Formula & Space group & Method & Result \\
\hline
YbRe2 & P63/mmc & r2SCAN & states at Fermi level with spin-orbit coupling 1.84 per eV per atom \\
LaRhAs & P63/mmc & r2SCAN & mean Bader basin volume (La) 21.4 Å³; mean Bader basin volume (Rh) 22.2 Å³; mean Bader basin volume (As) 22.5 Å³ \\
Na4CoO3 & Cc & r²SCAN+U & electron effective mass 0.59 electron masses \\
Y5MgAl4 & P4/mmm & r2SCAN & width of hyperbolic range 0.00 eV; mean interband ε2 from 800 to 2500 nm 25 \\